Relaxed structures from a DFT study of interstitial Ca at the Frank partial of interstitial type in Si (Fd-3m)

They can include metastable forms and reference structures, such as a clean host or a free molecule. Learned potentials proposed many of the starting structures, and made any amorphous part.

The defect in the dipole's cell (CaSi624, charge +2), relaxed in r2SCAN:
625
Lattice="20.0514 -20.3168 -0.0005 20.2121 20.3168 -0.0013 0 0 15.3992" pbc="T T T"
Si 25.37 -12.394 0.016
Si 18.668 -9.74 0.003
Si 20.912 -9.007 0.032
Si 14.156 -6.713 0.033
Si 30.229 6.717 0.032
Si 25.586 9.173 0.025
Si 21.049 9.771 0.037
Si 14.339 12.401 0.026
Si 16.614 12.968 0.002
Si 25.379 -10.052 0.06
Si 27.663 -9.526 0.111
Si 27.652 -7.146 0.132
Si 20.916 -6.662 0.081
Si 29.917 -6.565 0.146
Si 23.19 -5.993 0.109
Si 16.387 -5.866 0.063
Si 16.384 -3.495 0.121
Si 11.796 -2.803 0.12
Si 18.658 -2.728 0.138
Si 23.325 5.907 0.098
Si 16.495 5.984 0.117
Si 9.781 6.561 0.136
Si 18.773 6.673 0.101
Si 25.565 6.778 0.076
Si 12.044 7.144 0.13
Si 18.799 9.025 0.056
Si 12.041 9.526 0.114
Si 14.325 10.058 0.07
Si 29.926 -4.169 0.189
Si 23.207 -3.627 0.158
Si 25.484 -2.95 0.192
Si 18.698 -0.359 0.208
Si 20.969 0.377 0.217
Si 21.008 2.748 0.153
Si 14.16 2.899 0.178
Si 23.278 3.527 0.157
Si 16.445 3.609 0.158
Si 9.759 4.165 0.179
Si 25.43 -0.556 0.324
Si 14.169 0.479 0.288
Si 31.174 4.584 0.291
Si 11.91 -0.289 0.427
Si 27.756 2.573 0.407
Si 27.668 0.143 0.492
Si 31.157 1.154 1.345
Si 8.299 -1.338 1.466
Si 33.568 1.203 1.481
Si 29.822 3.15 1.479
Si 33.381 4.997 1.452
Si 6.011 -1.138 1.59
Si 33.675 -1.076 1.612
Si 5.954 1.124 1.647
Si 19.763 -19.147 1.724
Si 35.805 -1.902 1.708
Si 3.845 1.956 1.724
Si 37.832 1.992 1.685
Si 22.093 18.345 1.722
Si 19.947 19.159 1.733
Si 17.609 -15.985 1.776
Si 19.797 -15.192 1.826
Si 13.18 -13.047 1.821
Si 6.387 -4.772 1.841
Si 8.502 -3.633 1.838
Si 22.133 16.004 1.834
Si 24.128 -16.062 1.852
Si 26.451 -13.253 1.941
Si 19.776 -12.862 1.874
Si 15.355 -12.148 1.855
Si 22.008 -12.141 1.907
Si 15.311 -9.807 1.908
Si 10.815 -9.55 1.876
Si 17.535 -8.984 1.935
Si 10.855 -7.174 1.887
Si 33.327 -4.74 1.893
Si 35.611 -4.214 1.861
Si 6.371 4.738 1.89
Si 28.85 7.207 1.88
Si 28.894 9.595 1.895
Si 24.426 9.882 1.944
Si 17.707 12.16 1.927
Si 24.435 12.241 1.897
Si 19.941 12.884 1.906
Si 26.617 13.218 1.871
Si 19.937 15.216 1.852
Si 28.745 -10.443 2.04
Si 22.019 -9.807 1.956
Si 24.293 -9.188 1.989
Si 24.302 -6.828 2.032
Si 17.528 -6.631 1.987
Si 12.98 -6.013 1.966
Si 19.786 -5.875 2.012
Si 12.963 -3.581 2.036
Si 19.912 5.895 2.032
Si 26.713 6.004 1.99
Si 22.176 6.667 2.017
Si 15.39 6.83 2.038
Si 8.702 7.495 2.047
Si 22.197 9.029 1.966
Si 15.413 9.193 1.998
Si 17.687 9.823 1.977
Si 10.96 10.442 2.043
Si 13.254 13.253 1.952
Si 31.002 -7.496 2.054
Si 26.583 -6.22 2.064
Si 26.599 -3.819 2.109
Si 19.798 -3.516 2.062
Si 22.079 -2.801 2.088
Si 15.224 -2.727 2.055
Si 17.56 0.426 2.142
Si 24.32 2.717 2.124
Si 17.583 2.802 2.088
Si 10.794 3.159 2.139
Si 19.867 3.532 2.08
Si 13.07 3.804 2.094
Si 13.111 6.211 2.059
Si 28.883 -3.193 2.166
Si 22.08 -0.429 2.157
Si 15.296 -0.334 2.187
Si 24.335 0.319 2.22
Si 26.53 3.55 2.163
Si 10.876 0.722 2.426
Si 28.74 -0.772 2.49
Ca 32.102 2.985 3.212
Si 8.825 -0.069 3.328
Si 30.811 0.008 3.363
Si 34.69 1.948 3.448
Si 5.038 -1.932 3.538
Si 32.519 -1.603 3.55
Si 2.883 -1.162 3.637
Si 36.832 -1.143 3.633
Si 2.849 1.151 3.648
Si 36.842 1.171 3.601
Si 7.154 1.595 3.567
Si 34.502 4.316 3.553
Si 20.766 -18.34 3.656
Si 20.852 -15.999 3.747
Si 16.485 -15.184 3.676
Si 18.925 18.357 3.657
Si 23.066 -15.261 3.781
Si 16.46 -12.865 3.783
Si 23.092 -12.948 3.83
Si 18.677 -12.085 3.808
Si 11.955 -10.228 3.795
Si 14.121 -9.152 3.836
Si 9.706 -6.53 3.802
Si 5.183 -4.221 3.756
Si 9.725 -4.142 3.787
Si 32.239 -3.889 3.814
Si 7.455 3.879 3.811
Si 29.563 4.136 3.792
Si 29.955 6.536 3.793
Si 32.127 7.713 3.751
Si 27.747 10.243 3.825
Si 21.053 12.11 3.835
Si 27.79 12.611 3.8
Si 23.266 12.915 3.817
Si 16.614 12.971 3.844
Si 23.228 15.237 3.766
Si 16.637 15.29 3.787
Si 18.858 16.014 3.769
Si 25.37 -12.394 3.867
Si 25.38 -10.052 3.912
Si 18.661 -9.745 3.858
Si 20.909 -9.007 3.886
Si 14.131 -6.761 3.886
Si 20.919 -6.659 3.934
Si 16.367 -5.892 3.916
Si 23.32 5.905 3.949
Si 25.566 6.77 3.918
Si 18.8 9.023 3.906
Si 25.587 9.168 3.869
Si 21.049 9.77 3.887
Si 14.327 10.057 3.921
Si 14.34 12.401 3.878
Si 27.664 -9.526 3.962
Si 27.654 -7.145 3.985
Si 29.919 -6.57 3.999
Si 23.197 -5.98 3.961
Si 23.22 -3.608 4.01
Si 16.371 -3.514 3.974
Si 25.504 -2.91 4.044
Si 11.795 -2.803 3.971
Si 18.647 -2.739 3.992
Si 20.981 2.745 4.029
Si 14.162 2.899 4.029
Si 23.237 3.526 4.049
Si 16.445 3.609 4.011
Si 9.764 4.165 4.029
Si 16.495 5.984 3.968
Si 9.784 6.561 3.987
Si 18.774 6.673 3.953
Si 12.047 7.145 3.981
Si 12.043 9.526 3.965
Si 29.929 -4.176 4.052
Si 18.686 -0.368 4.064
Si 20.955 0.372 4.077
Si 14.169 0.479 4.139
Si 27.628 2.766 4.126
Si 25.454 -0.496 4.176
Si 11.91 -0.289 4.278
Si 27.703 0.263 4.341
Si 8.301 -1.338 5.315
Si 6.014 -1.14 5.44
Si 33.662 1.178 5.387
Si 31.336 1.306 5.393
Si 33.721 -1.092 5.464
Si 5.954 1.122 5.496
Si 19.744 -19.144 5.571
Si 17.54 -15.982 5.623
Si 35.832 -1.929 5.566
Si 3.846 1.956 5.573
Si 37.807 1.994 5.554
Si 33.231 4.793 5.56
Si 22.083 18.346 5.569
Si 19.934 19.161 5.58
Si 24.137 -16.063 5.698
Si 19.75 -15.195 5.656
Si 13.073 -13.194 5.678
Si 19.773 -12.865 5.728
Si 15.267 -12.221 5.708
Si 10.814 -9.573 5.726
Si 10.858 -7.191 5.73
Si 6.388 -4.774 5.691
Si 33.331 -4.731 5.745
Si 35.621 -4.233 5.712
Si 8.501 -3.633 5.688
Si 31.001 3.649 5.698
Si 6.378 4.739 5.737
Si 28.896 9.581 5.745
Si 24.436 12.237 5.745
Si 26.617 13.216 5.721
Si 19.935 15.215 5.701
Si 22.131 16.004 5.684
Si 26.454 -13.253 5.79
Si 22.007 -12.142 5.757
Si 15.274 -9.863 5.757
Si 22.019 -9.807 5.807
Si 24.294 -9.185 5.838
Si 17.505 -9.014 5.785
Si 17.515 -6.652 5.836
Si 12.975 -6.023 5.815
Si 28.835 7.191 5.756
Si 22.198 9.029 5.818
Si 17.689 9.825 5.826
Si 24.429 9.878 5.793
Si 17.707 12.162 5.774
Si 19.943 12.883 5.755
Si 13.254 13.259 5.801
Si 28.748 -10.441 5.89
Si 31.005 -7.495 5.907
Si 24.307 -6.822 5.882
Si 26.587 -6.208 5.912
Si 19.777 -5.884 5.862
Si 12.961 -3.587 5.885
Si 19.797 -3.522 5.912
Si 22.083 -2.797 5.939
Si 15.219 -2.731 5.906
Si 17.575 2.801 5.948
Si 19.854 3.532 5.949
Si 13.073 3.805 5.945
Si 19.913 5.895 5.885
Si 26.698 6.036 5.865
Si 13.113 6.211 5.91
Si 22.178 6.668 5.872
Si 15.393 6.831 5.89
Si 8.704 7.496 5.896
Si 15.415 9.194 5.85
Si 10.962 10.443 5.894
Si 26.61 -3.802 5.957
Si 28.89 -3.163 6.01
Si 22.09 -0.422 6.01
Si 15.292 -0.337 6.039
Si 17.555 0.425 5.996
Si 24.374 2.732 5.99
Si 10.796 3.159 5.989
Si 26.597 3.605 6.04
Si 24.348 0.337 6.08
Si 28.78 -0.727 6.322
Si 10.876 0.722 6.276
Si 8.824 -0.067 7.177
Si 30.834 0.05 7.251
Si 34.643 1.945 7.347
Si 5.037 -1.935 7.385
Si 32.543 -1.583 7.403
Si 7.152 1.596 7.416
Si 20.758 -18.342 7.502
Si 16.443 -15.215 7.548
Si 2.882 -1.163 7.482
Si 36.837 -1.137 7.491
Si 2.844 1.151 7.494
Si 36.801 1.176 7.464
Si 34.474 4.235 7.478
Si 18.924 18.356 7.511
Si 20.844 -15.999 7.571
Si 23.061 -15.261 7.614
Si 16.437 -12.894 7.624
Si 9.708 -6.54 7.647
Si 5.184 -4.225 7.607
Si 9.726 -4.149 7.634
Si 32.127 7.728 7.625
Si 27.791 12.604 7.649
Si 23.229 15.233 7.615
Si 16.642 15.28 7.642
Si 18.859 16.014 7.62
Si 23.096 -12.948 7.676
Si 25.373 -12.392 7.715
Si 18.654 -12.093 7.651
Si 11.96 -10.223 7.651
Si 18.654 -9.753 7.704
Si 14.12 -9.155 7.688
Si 20.904 -9.008 7.733
Si 14.132 -6.763 7.735
Si 32.247 -3.869 7.664
Si 7.456 3.879 7.659
Si 29.897 4.183 7.721
Si 29.988 6.57 7.675
Si 25.584 9.176 7.728
Si 21.054 9.768 7.741
Si 27.749 10.236 7.678
Si 21.056 12.109 7.686
Si 14.339 12.405 7.729
Si 23.27 12.91 7.669
Si 16.616 12.965 7.695
Si 25.383 -10.049 7.76
Si 27.666 -9.52 7.81
Si 27.658 -7.138 7.832
Si 20.921 -6.658 7.781
Si 29.922 -6.557 7.846
Si 23.2 -5.974 7.809
Si 16.366 -5.894 7.765
Si 16.373 -3.514 7.823
Si 11.794 -2.807 7.82
Si 18.649 -2.737 7.841
Si 23.324 5.91 7.808
Si 16.499 5.984 7.821
Si 9.784 6.561 7.836
Si 18.78 6.673 7.808
Si 25.56 6.786 7.791
Si 12.047 7.144 7.83
Si 18.803 9.024 7.757
Si 12.044 9.525 7.815
Si 14.326 10.06 7.771
Si 29.936 -4.158 7.896
Si 23.232 -3.599 7.858
Si 25.518 -2.894 7.892
Si 18.692 -0.366 7.914
Si 20.963 0.377 7.928
Si 21.004 2.749 7.884
Si 27.847 2.811 7.915
Si 14.16 2.899 7.884
Si 23.272 3.531 7.908
Si 16.445 3.609 7.869
Si 9.764 4.165 7.878
Si 25.493 -0.476 8.021
Si 14.168 0.478 7.991
Si 11.909 -0.291 8.128
Si 27.751 0.295 8.178
Si 8.297 -1.339 9.162
Si 31.393 1.37 9.195
Si 6.009 -1.139 9.287
Si 33.734 -1.108 9.337
Si 5.95 1.123 9.344
Si 33.678 1.152 9.262
Si 19.746 -19.148 9.422
Si 17.593 -15.986 9.447
Si 35.843 -1.942 9.42
Si 3.84 1.954 9.421
Si 37.813 1.987 9.399
Si 33.314 4.806 9.439
Si 22.091 18.345 9.416
Si 19.945 19.158 9.427
Si 24.131 -16.064 9.537
Si 19.785 -15.196 9.495
Si 13.1 -13.187 9.538
Si 6.39 -4.781 9.542
Si 8.5 -3.633 9.533
Si 19.938 15.214 9.55
Si 22.133 16.003 9.532
Si 26.453 -13.254 9.639
Si 19.774 -12.866 9.566
Si 15.282 -12.213 9.555
Si 22.007 -12.14 9.601
Si 15.283 -9.857 9.607
Si 10.815 -9.566 9.58
Si 17.511 -9.008 9.633
Si 10.857 -7.187 9.581
Si 33.328 -4.723 9.598
Si 35.624 -4.242 9.565
Si 31.204 3.661 9.589
Si 6.373 4.738 9.582
Si 28.849 7.211 9.623
Si 28.898 9.591 9.607
Si 17.708 12.158 9.624
Si 24.438 12.235 9.602
Si 19.943 12.883 9.604
Si 26.623 13.206 9.576
Si 28.747 -10.442 9.737
Si 22.022 -9.805 9.652
Si 24.296 -9.182 9.685
Si 24.311 -6.819 9.729
Si 17.52 -6.648 9.684
Si 12.976 -6.021 9.664
Si 19.782 -5.878 9.709
Si 12.962 -3.586 9.734
Si 19.924 5.897 9.742
Si 26.731 6.042 9.718
Si 22.193 6.666 9.736
Si 15.39 6.831 9.738
Si 8.703 7.496 9.745
Si 22.204 9.028 9.674
Si 15.414 9.193 9.697
Si 17.688 9.823 9.675
Si 24.436 9.876 9.658
Si 10.961 10.444 9.742
Si 13.252 13.265 9.651
Si 31.004 -7.494 9.753
Si 26.591 -6.203 9.76
Si 26.62 -3.796 9.803
Si 19.805 -3.515 9.759
Si 22.092 -2.789 9.786
Si 15.222 -2.729 9.754
Si 17.559 0.427 9.845
Si 24.47 2.744 9.824
Si 17.588 2.803 9.8
Si 10.791 3.159 9.839
Si 19.877 3.534 9.804
Si 13.066 3.805 9.795
Si 13.11 6.211 9.759
Si 28.898 -3.149 9.856
Si 22.109 -0.413 9.854
Si 15.295 -0.335 9.888
Si 24.374 0.348 9.92
Si 26.738 3.609 9.853
Si 10.873 0.722 10.125
Si 28.813 -0.708 10.165
Si 8.822 -0.07 11.025
Si 30.863 0.114 11.061
Si 5.036 -1.933 11.235
Si 34.661 1.953 11.203
Si 32.527 -1.572 11.261
Si 2.88 -1.163 11.334
Si 36.858 -1.14 11.335
Si 2.844 1.15 11.346
Si 36.811 1.173 11.316
Si 7.15 1.595 11.263
Si 34.614 4.255 11.284
Si 20.759 -18.343 11.353
Si 20.863 -16.001 11.417
Si 16.549 -15.201 11.379
Si 18.94 18.352 11.358
Si 23.073 -15.262 11.463
Si 16.469 -12.882 11.464
Si 23.094 -12.949 11.522
Si 18.676 -12.082 11.495
Si 11.971 -10.205 11.503
Si 18.668 -9.743 11.55
Si 14.13 -9.142 11.536
Si 9.704 -6.526 11.492
Si 5.184 -4.222 11.454
Si 9.723 -4.139 11.48
Si 32.239 -3.862 11.52
Si 7.447 3.879 11.509
Si 30.035 6.572 11.525
Si 32.155 7.75 11.474
Si 27.765 10.226 11.549
Si 21.053 12.112 11.535
Si 27.797 12.599 11.511
Si 23.267 12.916 11.518
Si 16.618 12.96 11.546
Si 23.228 15.238 11.466
Si 16.647 15.273 11.491
Si 18.863 16.011 11.469
Si 25.371 -12.394 11.562
Si 25.381 -10.051 11.607
Si 20.914 -9.002 11.58
Si 14.138 -6.753 11.584
Si 20.926 -6.653 11.629
Si 16.372 -5.886 11.612
Si 30.034 4.189 11.608
Si 18.799 9.027 11.606
Si 25.602 9.163 11.59
Si 21.049 9.772 11.588
Si 14.325 10.056 11.618
Si 14.34 12.398 11.572
Si 27.664 -9.524 11.658
Si 27.655 -7.144 11.679
Si 29.919 -6.563 11.692
Si 23.204 -5.972 11.657
Si 29.929 -4.168 11.738
Si 23.235 -3.597 11.705
Si 16.378 -3.508 11.671
Si 25.52 -2.897 11.738
Si 11.794 -2.801 11.667
Si 18.655 -2.732 11.688
Si 21.05 2.751 11.729
Si 14.157 2.9 11.729
Si 16.439 3.61 11.711
Si 9.758 4.165 11.728
Si 23.359 5.905 11.669
Si 16.494 5.985 11.667
Si 9.781 6.561 11.686
Si 18.773 6.676 11.654
Si 25.609 6.765 11.664
Si 12.044 7.144 11.68
Si 12.042 9.526 11.664
Si 18.701 -0.361 11.76
Si 20.976 0.379 11.772
Si 14.167 0.48 11.838
Si 27.948 2.82 11.786
Si 23.347 3.525 11.753
Si 25.502 -0.476 11.864
Si 11.908 -0.288 11.976
Si 27.757 0.295 12.01
Si 8.298 -1.338 13.014
Si 6.011 -1.139 13.138
Si 33.683 1.154 13.108
Si 31.4 1.39 13.063
Si 33.766 -1.11 13.165
Si 5.952 1.123 13.194
Si 37.817 1.988 13.25
Si 33.486 4.846 13.209
Si 19.749 -19.149 13.277
Si 17.639 -15.986 13.295
Si 19.818 -15.194 13.348
Si 35.866 -1.95 13.26
Si 3.844 1.955 13.27
Si 22.089 18.346 13.271
Si 19.942 19.157 13.283
Si 24.126 -16.063 13.395
Si 13.146 -13.149 13.379
Si 19.782 -12.864 13.415
Si 15.318 -12.189 13.395
Si 10.816 -9.536 13.42
Si 10.853 -7.164 13.424
Si 6.387 -4.771 13.389
Si 33.334 -4.742 13.433
Si 35.627 -4.247 13.411
Si 8.502 -3.633 13.386
Si 6.369 4.738 13.437
Si 24.435 12.241 13.447
Si 26.617 13.22 13.421
Si 19.938 15.215 13.402
Si 22.133 16.005 13.384
Si 26.45 -13.253 13.489
Si 22.011 -12.141 13.451
Si 15.304 -9.835 13.452
Si 22.02 -9.808 13.502
Si 24.293 -9.19 13.534
Si 17.529 -8.995 13.479
Si 17.528 -6.636 13.532
Si 12.98 -6.009 13.511
Si 31.418 3.719 13.46
Si 28.939 7.165 13.507
Si 22.198 9.03 13.517
Si 15.412 9.194 13.547
Si 28.924 9.565 13.478
Si 17.686 9.826 13.527
Si 24.428 9.882 13.496
Si 17.706 12.162 13.479
Si 19.941 12.884 13.455
Si 13.255 13.251 13.494
Si 28.745 -10.442 13.587
Si 31.002 -7.494 13.602
Si 24.3 -6.831 13.578
Si 26.578 -6.225 13.608
Si 19.788 -5.873 13.557
Si 12.963 -3.578 13.581
Si 19.808 -3.511 13.608
Si 22.094 -2.79 13.634
Si 15.224 -2.725 13.602
Si 17.583 2.803 13.635
Si 19.867 3.533 13.627
Si 13.066 3.805 13.644
Si 19.915 5.896 13.581
Si 26.794 6.022 13.608
Si 13.109 6.211 13.609
Si 22.18 6.669 13.568
Si 15.389 6.831 13.587
Si 8.701 7.495 13.595
Si 10.959 10.443 13.592
Si 26.593 -3.828 13.65
Si 28.866 -3.193 13.696
Si 22.111 -0.413 13.701
Si 15.296 -0.332 13.735
Si 17.561 0.428 13.69
Si 24.523 2.734 13.697
Si 10.79 3.159 13.688
Si 26.839 3.58 13.749
Si 24.38 0.335 13.769
Si 28.732 -0.776 13.985
Si 10.874 0.722 13.975
Si 30.821 -0.067 14.771
Si 8.823 -0.069 14.877
Si 34.665 1.978 15.034
Si 5.038 -1.931 15.086
Si 32.552 -1.638 15.061
Si 7.151 1.595 15.115
Si 34.698 4.278 15.098
Si 20.768 -18.341 15.201
Si 16.611 -15.184 15.229
Si 2.884 -1.162 15.185
Si 36.846 -1.138 15.188
Si 2.851 1.152 15.196
Si 36.808 1.173 15.166
Si 18.931 18.355 15.217
Si 20.854 -15.999 15.288
Si 23.067 -15.261 15.326
Si 16.481 -12.868 15.314
Si 18.686 -12.076 15.347
Si 12.016 -10.078 15.34
Si 9.708 -6.532 15.348
Si 5.184 -4.221 15.305
Si 9.726 -4.142 15.335
Si 32.255 7.93 15.308
Si 27.79 12.613 15.349
Si 23.228 15.237 15.316
Si 16.641 15.285 15.348
Si 18.86 16.013 15.321
Si 23.092 -12.948 15.376
Si 14.174 -9.083 15.382
Si 32.243 -3.909 15.356
Si 7.449 3.88 15.36
Si 27.745 10.246 15.375
Si 21.053 12.111 15.385
Si 23.266 12.915 15.366
